DFT results

At the r²SCAN level, the chromium platinum fluoride CrPtF6 in P-1, #2 (spins alternating (001) planes) (remark: doubtful: it includes the strain energy of another functional's geometry) shows an energy relative to the ferromagnetic start of 337.1 meV per Cr atom.

At the r²SCAN level, the Cr-Pd compound CrPd8 in I4/mmm, #139 (no spin) (remark: doubtful: it includes the strain energy of another functional's geometry) shows an energy relative to the ferromagnetic start of 1184 meV per Cr atom.

At the DFT-LDA level, CrHfF6 in I4/mmm (no spin) (remark: doubtful: it includes the strain energy of another functional's geometry) shows an energy relative to the ferromagnetic start of 1387 meV per Cr atom.

At the WC level, β-CrO4P (spins alternating (001) planes) (remark: doubtful: it includes the strain energy of another functional's geometry) shows an energy relative to the ferromagnetic start of -28.40 meV per Cr atom.

At the PBEsol+SOC level, CsK2Cr3Te6 in C2/m (spins alternating (100) planes) (remark: doubtful: it includes the strain energy of another functional's geometry) shows an energy relative to the ferromagnetic start of 85.20 meV per Cr atom.

According to r2SCAN+rVV10, the palladium chromium selenide PdCrSe4 in P2/m, #10 (spins alternating (001) planes) (remark: doubtful: it includes the strain energy of another functional's geometry) has an energy relative to the ferromagnetic start of 0.83 meV per Cr atom.

At the PBE0 level, Cl2CrF4La in I4/mmm, #139 (spins alternating (101) planes) (remark: doubtful: it includes the strain energy of another functional's geometry) shows an energy relative to the ferromagnetic start of -0.76 meV per Cr atom.